First-principles data

compound	symmetry	case	functional	result
hcp gold	P6$_{3}$/mmc	uniaxially strained by +1% along [11$\bar{2}$0]	OFR2	density of states within about 0.2 eV of the Fermi level 0.293 states/eV per atom; mean Fermi velocity 13.20 10⁵ m/s
CdLaAg$_{2}$	R$\bar{3}$m	-	HSE	density of states within about 0.2 eV of the Fermi level 0.710 states/eV per atom; mean Fermi velocity 5.325 10⁵ m/s; shear modulus (Hill average) 16.65 GPa; Young's modulus (Hill average) 45.43 GPa; elastic constant C11 97.07 GPa; elastic constant C12 47.07 GPa
SnSi$_{3}$	P$\bar{6}$m2	+1% [0001] uniaxial strain, lateral dimensions fixed	r2SCAN+rVV10	density of states within about 0.2 eV of the Fermi level 0.100 states/eV per atom
TiGeSi	Cmmm	-	MS0	density of states within about 0.2 eV of the Fermi level 0.746 states/eV per atom
PbSi3C6	Cm	at 10 GPa	r²SCAN	density of states within about 0.2 eV of the Fermi level 0.156 states/eV per atom
AuSn$_{2}$	Pnnm	-	r²SCAN	density of states within about 0.2 eV of the Fermi level 0.339 states/eV per atom; Drude plasma energy (mean over directions) 5.797 eV; resistivity times mean free path, ρλ (mean over directions) 15.03 10⁻¹⁶ Ω m²
Cu$_{2}$GaZn$_{3}$	P$\bar{4}$m2	-	vdW-DF2	density of states within about 0.2 eV of the Fermi level 0.318 states/eV per atom
Mg3Ca	Fm-3m	-	r²SCAN	density of states within about 0.2 eV of the Fermi level 0.530 states/eV per atom; mean Fermi velocity 6.757 10⁵ m/s; Drude plasma energy (mean over directions) 5.006 eV; resistivity times mean free path, ρλ (mean over directions) 15.16 10⁻¹⁶ Ω m²
RuCuAl	I4mm	-	GGA-PBEsol	density of states within about 0.2 eV of the Fermi level 0.992 states/eV per atom; mean Fermi velocity 2.898 10⁵ m/s; shear modulus (Hill average) 67.17 GPa; Young's modulus (Hill average) 180.2 GPa; Drude plasma energy (mean over directions) 4.784 eV; Drude plasma energy (in the basal plane) 5.032 eV
WC-type hafnium monosulfide	-	-	r²SCAN	density of states within about 0.2 eV of the Fermi level 0.062 states/eV per atom
CdSn$_{4}$O$_{5}$	I$\bar{4}$m2	constrained to the CdZn$_{4}$O$_{5}$ lattice	GGA-PBEsol	density of states within about 0.2 eV of the Fermi level 0.208 states/eV per atom
Pt$_{3}$Pd$_{2}$	P$\bar{3}$m1	constrained to the Pt$_{3}$Au$_{2}$ lattice	GGA-PBEsol	density of states within about 0.2 eV of the Fermi level 1.960 states/eV per atom
Pd$_{2}$AgZn	Fm$\bar{3}$m	pressure: 16 GPa	r²SCAN	density of states within about 0.2 eV of the Fermi level 0.160 states/eV per atom; mean Fermi velocity 10.79 10⁵ m/s
AuCu$_{2}$Zn	I4/mmm	-	HSE	density of states within about 0.2 eV of the Fermi level 0.225 states/eV per atom; mean Fermi velocity 14.66 10⁵ m/s
TiAl$_{3}$ (titanium trialuminide)	Pmmm	-	BEEF-vdW	density of states within about 0.2 eV of the Fermi level 0.550 states/eV per atom
Ti$_{3}$MoIr$_{2}$	Cmmm	-	HSE	density of states within about 0.2 eV of the Fermi level 0.191 states/eV per atom